Simulation summary

orthorhombic VO₅As (space group #33) by r2SCAN shifted to the HSE06 gap -> refractive index at 589 nm (along a) 2.25, refractive index at 589 nm (along b) 2.30, refractive index at 589 nm (along c) 2.24
hexagonal Al₅NiLa₃ (space group #189) by r2SCAN -> reflectance (450 nm) 60 %, reflectance (550 nm) 57 %, reflectance (633 nm) 56 %, reflectance (650 nm) 56 %
trigonal Ga₃Fe₂Mn₄ (space group #164) by r2SCAN -> elastic constant (C11) 218 GPa, elastic constant (C12) 80.6 GPa, elastic constant (C13) 24.7 GPa, elastic constant (C33) 193 GPa, elastic constant (C44) 44.7 GPa, elastic constant (C14) -43.0 GPa
NaRa2AmO6 (space group Fm-3m) by r2SCAN -> volume 16.0 Å³ per atom